Calculations on interstitial H in amorphous In-Ga-Sn-Zn oxide (In:Ga:Sn:Zn = 2:1:1:2) (model 1 (145 atoms/cell)) with DD-PBE0 (remark: a learned potential made the glass; the activation energy is too high, to judge by measurements on In-Ga-Zn oxides) yield a long-range diffusion barrier relative to the most stable site, q = +1 of 1.52 eV.
Calculations on interstitial H in amorphous In2O3 (in cells of 150 atoms) (model 5 (150 atoms/cell)) with hybrid DFT (HSE06) (remark: a learned potential made the glass; the activation energy is too high, to judge by measurements on In-Ga-Zn oxides) yield a long-range diffusion barrier relative to the most stable site, q = +1 of 1.27 eV.
With HISS, we obtain for H interstitial in 3:1:2 (In:W:Zn) amorphous In-W-Zn oxide (model 2 (155 atoms/cell)) (remark: a learned potential made the glass; the activation energy is too high, to judge by measurements on In-Ga-Zn oxides) a long-range diffusion barrier relative to the most stable site, q = +1 of 1.18 eV.
Calculations on H interstitial in an amorphous In-Mg mixed oxide (In:Mg = 5:1 by moles of metal) (model 1 (145 atoms/cell)) with DFT (r2SCAN) (remark: a learned potential made the glass; the activation energy is too high, to judge by measurements on In-Ga-Zn oxides) yield a long-range diffusion barrier relative to the most stable site, q = +1 of 1.39 eV.
Calculations on H interstitial in an amorphous In-Hf mixed oxide (In:Hf = 5:1 by moles of metal) (model 6 (155 atoms/cell)) with hybrid DFT (HSE06) (remark: a learned potential made the glass; the activation energy is too high, to judge by measurements on In-Ga-Zn oxides) yield a long-range diffusion barrier relative to the most stable site, q = +1 of 1.61 eV.
Calculations on H interstitial in 3:1:2 (In:Sn:Zn) amorphous In-Sn-Zn oxide (model 2 (145 atoms/cell)) with HISS (remark: a learned potential made the glass; the activation energy is too high, to judge by measurements on In-Ga-Zn oxides) yield a long-range diffusion barrier relative to the most stable site, q = +1 of 1.14 eV.
With HISS, we obtain for interstitial H in amorphous In-Si oxide (In:Si = 5:1) (155-atom sample no. 2) (remark: a learned potential made the glass; the activation energy is too high, to judge by measurements on In-Ga-Zn oxides) a long-range diffusion barrier relative to the most stable site, q = +1 of 1.49 eV.
Calculations on H interstitial in an amorphous In-W mixed oxide (In:W = 5:1 by moles of metal) (mean over samples) with DFT (r2SCAN) (remark: a learned potential made the glass; the activation energy is too high, to judge by measurements on In-Ga-Zn oxides) yield a long-range diffusion barrier relative to the most stable site, q = +1 of 1.35 eV.
Calculations on H interstitial in an amorphous In-Zn mixed oxide (In:Zn = 1:2 by moles of metal) (model 7 (156 atoms/cell)) with DFT (r2SCAN) (remark: a learned potential made the glass; the activation energy is too high, to judge by measurements; corrected for the glass's own relaxation) yield a long-range diffusion barrier relative to the most stable site, q = +1 of 0.97 eV.